With DFT-PBEsol, we obtain for boron segregated at the Ru(0001)∥TiN(001) coincidence interface (one solute atom per 1.01 nm², matched at 16:11 surface cells, rotated by 4.3°, TiN strained by 3.1% and -0.2%) (remark: not checked against measurements; an idealized interface, with no sites tried inside the TiN) an E_seg at the most stable segregation site, relative to an interstitial site in bulk Ru (negative if bound) of -1.59 eV.